Computed values

## BaMg2SbBi (space group #156)
GGA-PBEsol results
bulk modulus B: 37 GPa

## CaCdH2O2F2 (space group #6)
SevenNet-0 (machine-learned potential) results
bulk modulus B: 64 GPa

## Sc2AsPSe8 (space group P1)
r2SCAN+D3(BJ) results
bulk modulus B: 33 GPa

## TaSn (space group #198)
r²SCAN results
bulk modulus B: 156 GPa

## Al2PTaO8 (space group #65)
SevenNet-l3i5 (machine-learned potential) results
bulk modulus B: 207 GPa

## Ni4AuGa3 (space group #123)
SevenNet-l3i5 (machine-learned potential) results
bulk modulus B: 154 GPa

## Rb3AuCl2 (space group #139)
GGA-PBEsol results
bulk modulus B: 14 GPa

## K2BaPtO4 (space group I-4m2)
HSE results
bulk modulus B: 59 GPa

## MgZr2Al (space group #123)
BEEF-vdW results
bulk modulus B: 79 GPa

## Y2Ni2Cu (space group #71)
r²SCAN results
bulk modulus B: 99 GPa

## SrCu2GeP (space group #107)
GGA-PBEsol results
bulk modulus B: 90 GPa

## HfRu2Ge (space group #225)
r²SCAN results
bulk modulus B: 236 GPa